Computed values

compound & symmetry & case & theory & remark & energy of substitution [eV] \\
\hline
monoclinic Cu$_{11}$Sb$_3$ & Pm & Co$_\text{Cu}$ (site 6 of 6), substituted fraction x = 1/22 & SCAN+rVV10 & doubtful: it includes the strain energy of another functional's geometry & 0.32 \\
rhombohedral CuFeSb & R-3m & Li$_\text{Cu}$ (6-fold site), substituted fraction x = 1/8 & DFT (LDA) & doubtful: it includes the strain energy of another functional's geometry & -0.41 \\